Compound, Case, Method, Remark, kB T² d ln k_des/dT for molecular desorption at 400 °C [eV], log10 of the prefactor of molecular desorption in s⁻¹ at 400 °C, log10 of the molecular desorption rate constant in s⁻¹ at 250 °C, log10 of the molecular desorption rate constant in s⁻¹ at 400 °C, log10 of the molecular desorption rate constant in s⁻¹ at 550 °C
amorphous HfO2 surface with 6.7 F atoms per nm², "MoO2Cl2 adsorbed on a full inhibitor layer of (dimethylamino)trimethylsilane (bound by SiMe3(NMe2) + F* → C2H6N* + SiC3H9F; 2.5 per nm²), less one molecule per cell,, lateral cell area: 1.19 nm²", transition-state theory on r2SCAN+rVV10, not checked against measurements; one patch of a glass that a learned potential made; the slab has a lower form; with estimated vibrations, 1.34, 18.1, 5.1, 8.0, 9.9